| Formula | Symmetry | System | Functional | Remark | Result |
|---|---|---|---|---|---|
| hydrogenated amorphous silicon carbonitride (SiCN:H) with 21% H (modelled as Si46N32C26H28) | - | one CH4 molecule, at one cell's bottleneck, in a ring of 10 Si, 6 C and 4 N atoms, centred 1.82 Å from the nearest atom of the undisturbed glass, closest contact H to H 1.73 Å | transition-state theory on r2SCAN+rVV10 | not checked against measurements; the glass is a bond-switching model; for the intact gas, which may also react with the glass; uncertain by an order of magnitude or more; a real film may be far more permeable | log_10 of the 25 °C dilute-gas permeability through that cell, expressed in mol s⁻¹ m⁻¹ Pa⁻¹ -33.6; log_10 of the 200 °C dilute-gas permeability through that cell, expressed in mol s⁻¹ m⁻¹ Pa⁻¹ -26.8; log_10 of the 400 °C dilute-gas permeability through that cell, expressed in mol s⁻¹ m⁻¹ Pa⁻¹ -23.3 |
| tetragonal TiSrO3 | I4/mcm, no. 140 | titanium-site rhenium, charge +1, spin 1, about C1 symmetry, nucleus: Re with 6 O at 1.91 to 2.00 Å, part of the defect and with the most spin | PBEsol on HSE06 geometries | transition-metal guests' couplings missed their lab check; some of the distortion may be the host's own; the orbital term is left out, and may be large | anisotropic ¹⁸⁷Re hyperfine constant b (A∥ = a + 2b) 85.5 MHz |
| bare (110) surface of NiAl | - | ordered monolayer of the carboxylic acid C5H10O2 (R-COOH → RCOO* + ½ H2, R = butyl), grafting density 3.46 molecules/nm², 2 per simulation cell | optB88-vdW on rev-vdW-DF2 geometries | not checked against measurements | ΔE_rxn per molecule (vs uncoated surface + gas, negative if favourable) -2.02 eV |
| ClF3 adsorption on fluorinated bixbyite In2O3(111), bridging F coverage 3.4 nm⁻² | - | associative (non-dissociative) adsorption at 0.56 nm⁻² | r2SCAN+rVV10 | partly dissociated, with a bond stretched by over 18%; at best metastable, as a reacted form is lower in r2SCAN+rVV10 | shortest F-In bond length between adsorbate and surface 2.10 Å; shortest Cl-O bond length between adsorbate and surface 1.99 Å; largest-magnitude change in Cl-F bond length on adsorption (signed) 0.381 Å |